Simulation summary

| formula | symmetry | case | functional | formation energy [eV per atom] |
|---|---|---|---|---|
| Eu₃Dy₂Si₃ | I4/mcm, no. 140 | - | r2SCAN meta-GGA | -0.65 |
| MoMnSb₂ | P2₁/m, no. 11 | - | r2SCAN meta-GGA | -0.03 |
| NiIn4C2 | P-3 | no spin | r2SCAN meta-GGA | -0.04 |
| CuAu2GeP2 | Cmmm | - | r2SCAN+rVV10 | 0.03 |
| Fe₃GaO₄F₄ | Pm, no. 6 | - | r2SCAN+U | -2.19 |
| Ti₄RuGe | F4̄3m, no. 216 | - | r2SCAN meta-GGA | -0.40 |
| CrNb₅O₆ | P4/mmm, no. 123 | - | r2SCAN meta-GGA | -2.14 |
| Cs₂LiCl₃ | Pnma, no. 62 | - | PBE0 | -2.06 |